Crystal & Symmetry & Theory & Result \\
\hline
Pd-Ga-Sn compound Pd$_2$GaSn$_3$ & R3m, rhombohedral & DFT-r2SCAN & bulk modulus 93 GPa \\
post-perovskite RhCaO$_3$ & - & DFT-r2SCAN & volume 11.1 Å³ per atom \\